Simulation summary

Within r2SCAN+D3(BJ), TaMo$_3$S$_7$Se [Cm, monoclinic] is found to have a near-Fermi-level density of states (DOS, window half-width ≈ 0.4 eV) of 0.258 states/eV per atom.
Within OFR2, Ti$_3$W$_3$CN$_5$ [P3m1, trigonal] is found to have a near-Fermi-level density of states (DOS, window half-width ≈ 0.4 eV) of 0.445 states/eV per atom.
Within HSE06, Ni$_6$Al$_5$Ga [Cmmm, orthorhombic] is found to have a near-Fermi-level density of states (DOS, window half-width ≈ 0.4 eV) of 0.309 states/eV per atom.
Ti$_5$Pd$_2$NiSi$_8$ [Pm, monoclinic] ((001) biaxial strain, ε = -2%) was studied in PBEsol, where its near-Fermi-level density of states (DOS, window half-width ≈ 0.4 eV) equals 0.440 states/eV per atom, its strain energy equals 9.311 meV/atom and its average of the two in-plane principal stresses (tension taken as positive) equals -5.271 GPa.
Mn$_2$FeNi$_9$ [P$\bar{3}$m1, trigonal] was studied in PBEsol, where its near-Fermi-level density of states (DOS, window half-width ≈ 0.4 eV) equals 0.937 states/eV per atom, its spin polarization ratio near the Fermi energy equals -3.02 % and its maximum local spin moment equals 3.157 Bohr magnetons.
Within PBEsol, Au$_8$Ag$_3$ [C2/m, monoclinic] is found to have a near-Fermi-level density of states (DOS, window half-width ≈ 0.4 eV) of 0.272 states/eV per atom, a G$_{VRH}$ of 31.06 GPa, a polycrystalline Young's modulus (Hill) of 87.50 GPa, a ν$_{VRH}$ of 0.408, a speed of sound (longitudinal, polycrystalline) of 3.438 km s⁻¹ and a shear sound speed (polycrystalline) of 1.352 km s⁻¹.
HfTi$_2$PdNi$_3$P$_4$ [Pm, monoclinic] was studied in rev-vdW-DF2, where its near-Fermi-level density of states (DOS, window half-width ≈ 0.4 eV) equals 0.387 states/eV per atom.
Within r2SCAN, HfZr$_3$Ti$_4$Ge$_4$ [Amm2, orthorhombic] is found to have a near-Fermi-level density of states (DOS, window half-width ≈ 0.4 eV) of 0.903 states/eV per atom.